Calculated properties

Within ωB97M-V/C-PCM//B3LYP-D4, H3PO4-induced splitting of Si(OSiH3)2Cl-OSiH3 (SiO2 model cluster) at its Si–O bond under aqueous conditions (explicit solvation by 3 further H2O, 1 mol dm⁻³ etchant, by an associative mechanism) (remark: this method missed its lab check) is found to have a Gibbs energy of the intermediate relative to the separated reactants (adduct, 25 °C) of 36.5 kJ/mol.